First-principles data

Q: What does HSE06 (relaxed in HSE06) give for N on O's site in amorphous InGaZnO4 of low density (4.75 g/cm³) (at an O site originally bonded to Ga at 1.84 Å, In at 2.04 Å, In at 2.11 Å) (remark: a learned potential made the glass; not checked against measurements, and a related check on crystals missed; one site in one model)?
A: The transition level below conduction band (+1/0) is 0.50 eV, the transition level above valence band (+1/-1) is 1.94 eV and the transition level above valence band (+1/0) is 2.06 eV.

Q: What does HSE give for a-In-Al-Zn-O (In:Al:Zn = 3:1:2) containing an H_i defect (mean over sites) (remark: a learned potential made the glass; not checked against measurements; the RPA puts such levels lower in energy; some of its traps are shallow in r2SCAN, and may ionise in a larger cell)?
A: The transition level below conduction band (+1/-1) is -0.61 eV and the transition level below conduction band (+1/-1, after any downhill hop at each charge) is -0.63 eV.

Task: estimate the DD-RSH-CAM result for the Zn(Ge) defect in alpha-GeSe (remark: a charge may not be stable).
Answer: transition level below conduction band (0/-2) 0.08 eV

Task: estimate the DD-RSH-CAM result for the Cl(O) defect in ferroelectric LiTaO3 (#161) (remark: this method missed its lab check).
Answer: transition level below conduction band (+1/0) 0.67 eV